DFT results

[r2SCAN] Ti₆Fe₃CoZn₂ (space group No. 107) (remark: doubtful: the cell and its end members may not have kept one structure): mixing enthalpy with respect to P4/mmm Ti₃Fe₂Zn and P4/mmm Ti₃Co₂Zn = -48.04 meV per atom
[MS-PBEl] Ti₃FeCoZn (space group No. 139) (remark: doubtful: it includes the strain energy of another functional's geometry): mixing enthalpy with respect to P4/mmm Ti₃Fe₂Zn and P4/mmm Ti₃Co₂Zn = -49.02 meV per atom